{"formula": "(1 1 0) Cu2STe surface", "sg": "#122", "case": "d_slab = 3.9 Å", "xc": "DFT-PBEsol", "density of states within about 0.2 eV of the Fermi level [states/eV per atom]": 0.946}
{"formula": "Sn2GeSi", "sg": "Pm", "case": "(010) surface, 10.6 Å film, hydrogen-capped", "xc": "DFT-PBEsol", "surface energy relative to the bulk and H2 molecules [J/m²]": 0.284}
{"formula": "Lu2Si2O7", "sg": "C2/m", "case": "Cu substituting for Si, 1 in 6", "xc": "DFT-PBEsol", "net spin moment of the cell [μB]": 3, "largest spin moment on one atom [μB]": 1.033}
{"formula": "Y6ZnSe5", "sg": "C2/m", "case": "neutral Zn-on-Se antisite (site 3 of 3), 36-atom cell, from the pure elements", "xc": "DFT-PBEsol", "defect formation energy [eV]": 3.3}
{"formula": "AgCu2", "sg": "Fd-3m", "case": "neutral Ag-on-Cu antisite, 48-atom cell", "xc": "DFT-r2SCAN", "mean outward shift of the defect site's first shell of neighbours [Å]": 0.076, "largest shift of a host atom [Å]": 0.087}
{"formula": "Ti3TaNb2Ru6", "sg": "P-3m1", "case": "neutral Ru vacancy (next to 4 Nb and 4 Ti), 36-atom cell", "xc": "BLYP", "density of states within about 0.4 eV of the Fermi level [states/eV per atom]": 0.971}
{"formula": "Pt2Pd2Sn", "case": "thin (100)-oriented layer, t_film ≈ 9 Å, surface ∥ parent {100}_tet, Ni replacing the outermost Pd", "xc": "DFT-HSE06", "remark": "doubtful", "work function [eV]": 4.7}
{"formula": "(0 0 1) SrPdIn surface", "sg": "#62", "case": "d_slab = 12.7 Å", "xc": "vdW-DF3-opt2", "remark": "doubtful: it includes the strain energy of another functional's geometry", "surface energy [J/m2]": 1.0}
{"formula": "beta-SrAl2O4", "sg": "#173", "case": "point defect N(O) (site 2 of 4), 1/24 substitution", "xc": "DFT-r2SCAN", "net spin moment of the cell [μB]": 1, "largest spin moment on one atom [μB]": 0.634}
{"formula": "Y2PdAs2", "sg": "#186", "case": "point defect Ni(Pd), 1/8 substitution", "xc": "AM05", "density of states within about 0.4 eV of the Fermi level [states/eV per atom]": 0.254}
{"formula": "Y5ScN6", "sg": "C2/m", "case": "(010) surface, 5.1 Å film", "xc": "DFT-r2SCAN", "remark": "doubtful", "work function [eV]": 2.7}
{"formula": "Y2CI2", "sg": "#166", "case": "point defect Si(C), 1/7 substitution", "xc": "HSE06+D3(BJ)", "substitution energy [eV]": -0.1}
{"formula": "Be3ZnTe4", "sg": "#215", "xc": "optPBE-vdW", "longitudinal speed of sound in a polycrystal [km/s]": 4.342, "transverse speed of sound in a polycrystal [km/s]": 2.538, "elastic Debye temperature [K]": 287.7}
{"formula": "NbPd5Al", "sg": "P4/mmm", "case": "Zn substituting for Pd (11-fold site), 1 in 20", "xc": "DFT-PBEsol", "substitution energy [eV]": 1.7}
{"formula": "MgPt7", "sg": "#225", "case": "point defect Cu(Pt) (next to 12 Pt), 1/28 substitution", "xc": "DFT (LDA)", "density of states within about 0.4 eV of the Fermi level [states/eV per atom]": 1.010}
{"formula": "V2Cl3Br3", "sg": "#189", "case": "point defect Cd(V), 1/6 substitution", "xc": "r2SCAN+rVV10", "density of states within about 0.4 eV of the Fermi level [states/eV per atom]": 0.453, "spin polarisation near the Fermi level [%]": 99.93, "net spin moment of the cell [μB]": 9, "largest spin moment on one atom [μB]": 1.948}